compound, case, theory, remark, initial-state O 1s binding-energy shift (relative to its element's mean in the defect-free film) [eV], initial-state O 1s binding-energy shift (relative to the same atom without the defect) [eV]
amorphous InGaZnO4 of low density (4.75 g/cm³), "O atom (bonded to 1 In, 1 Ga and 2 Zn; 3.38 Å from the defect) at an O vacancy (charge +2; the missing O was bonded to 1 Ga and 2 Zn; nearest metals Ga at 2.5 Å, Zn at 2.8 Å, Zn at 2.9 Å, In at 3.0 Å and Ga at 3.7 Å)", r2SCAN meta-GGA, "not checked against measurements; a learned potential made the glass; without the cell's charged background, about 0.2 eV higher per unit of positive charge; with the core hole its sign may differ", 1.21, 0.46
amorphous InGaZnO_x (In/Ga/Zn molar ratio 2/1/1), "O atom (bonded to 2 In and 1 Zn; to 2 In, 1 Ga and 1 Zn without the defect; 2.89 Å from the defect) at interstitial H (charge -1; as H on metal; nearest metals Zn at 1.6 Å, In at 2.1 Å, Ga at 2.7 Å, Zn at 2.8 Å and In at 3.2 Å)", r2SCAN meta-GGA, "not checked against measurements; a learned potential made the glass; usually not the lowest form at this charge; without the cell's charged background, about 0.2 eV higher per unit of positive charge; with the core hole its sign may differ", -0.28, -0.12
amorphous InGaZnO_x (In/Ga/Zn molar ratio 5/1/3), "O atom (bonded to 3 In and 1 Zn; 3.05 Å from the defect) at an O vacancy holding two H (charge +2; as one H on metal and a hydroxyl; the missing O was bonded to 3 In and 1 Zn; nearest metals In at 2.0 Å, In at 2.5 Å, In at 2.6 Å, Zn at 2.6 Å and In at 3.6 Å)", r2SCAN meta-GGA, "not checked against measurements; a learned potential made the glass; without the cell's charged background, about 0.2 eV higher per unit of positive charge; with the core hole its sign may differ", 0.33, 0.14
Ga2O3 (amorphous), "O atom (bonded to 3 Ga; 3.66 Å from the defect) at an O vacancy (charge 0; the missing O was bonded to 3 Ga; nearest metals Ga at 1.6 Å, Ga at 1.6 Å, Ga at 3.0 Å, Ga at 3.1 Å and Ga at 3.8 Å)", r2SCAN meta-GGA, not checked against measurements; a learned potential made the glass; with the core hole its sign may differ, -0.72, -0.20
amorphous InGaZnO_x (In/Ga/Zn molar ratio 3/1/1), "O atom (bonded to 2 Ga; 3.18 Å from the defect) at interstitial H (charge -1; as H on metal; nearest metals In at 1.8 Å, In at 2.2 Å, Ga at 2.9 Å, In at 3.0 Å and Zn at 3.7 Å)", r2SCAN meta-GGA, "not checked against measurements; a learned potential made the glass; usually not the lowest form at this charge; includes a lasting rearrangement of the glass; without the cell's charged background, about 0.2 eV higher per unit of positive charge; with the core hole its sign may differ", -0.65, -0.03
amorphous InGaZnO_x (In/Ga/Zn molar ratio 1/1/2), "O atom (bonded to 1 In and 2 Ga; 3.03 Å from the defect) at an O vacancy holding two H (charge 0; as two H on metals; the missing O was bonded to 1 In, 1 Ga and 2 Zn; nearest metals In at 1.9 Å, Zn at 2.4 Å, Zn at 2.4 Å, Ga at 2.7 Å and Zn at 3.4 Å)", r2SCAN meta-GGA, not checked against measurements; a learned potential made the glass; includes a lasting rearrangement of the glass; with the core hole its sign may differ, 0.73, -0.04